EAM (force field) gives the (100) facet of AgPd2Ti (#59) (6.9 Å film) a surface formation energy of 1.3 J/m². r²SCAN predicts that ordered Mg0.5Zn0.5Cl2 (#7) has a volume of 27 Å^3/atom. GGA-PBEsol predicts that the (010) surface of HfO2 (P21212) (10.3 Å film) has a surface formation energy of 3.0 J/m². GGA-PBEsol gives ordered Zr0.5Ti0.5O2 (#88) a volume of 11 Å^3/atom. GGA-PBEsol gives Al4PSbAs2 (Pm) a ρ_calc of 3.594 g cm⁻³, a mean distance to the closest neighbouring atom of 2.447 Å, a cell length a of 5.739 Å, a lattice parameter b of 4.063 Å, a c of 8.135 Å and a cell angle beta (conventional cell) of 90.03 deg. GGA-PBEsol gives Mg substituting for Ti in TiCo (Pm-3m) (1 in 16) a density of states within about 0.4 eV of the Fermi energy of 0.995 states/eV per atom, a DOS spin polarization near EF of 15.38 %, a total magnetization of the cell of 9.68 Bohr magnetons and a largest local magnetic moment (spin contribution) of 0.736 Bohr magnetons. r2SCAN+D4 gives LiGd (#221) a mean Fermi velocity ⟨vF⟩ of 3.727 10⁵ m/s and a largest local magnetic moment (spin contribution) of 7.228 Bohr magnetons. r²SCAN predicts that a N_C center (next to 3 Nb and 3 Ta) in Nb2Ta2HfC5 (#8) (1 in 15) has a cell length a of 5.515 Å, a lattice parameter b of 3.184 Å, a c of 13.11 Å, an average of the 6 shortest interatomic distances from the doping site of 2.311 Å and a relative change in mean atomic volume of -0.125 %. DFT-LDA gives the (11-20) facet of γ-MoC (#187) (8.8 Å film) a density of states within about 0.2 eV of the Fermi energy of 0.449 states/eV per atom. r2SCAN+SOC predicts that a Zn_Al center (site 3 of 3) in ordered In0.2Ga0.2Al0.6As (#160) (1 in 12) (remark: doubtful: it includes the strain energy of another functional's geometry) has a substitution energy of 1.2 eV. revPBE gives IrRhPt2O8 (Pmmm) (remark: doubtful: it includes the strain energy of another functional's geometry) an excess enthalpy over a mechanical mixture of Pmmm RhPtO4 and Pmmm IrPtO4 of -9.461 meV per atom. MACE-MPA-0 (machine-learned potential) gives a V_Cs (q = 0) center in Mn2CsP2 (#139) (25-atom cell, from the pure elements) a ΔEf of 1.0 eV.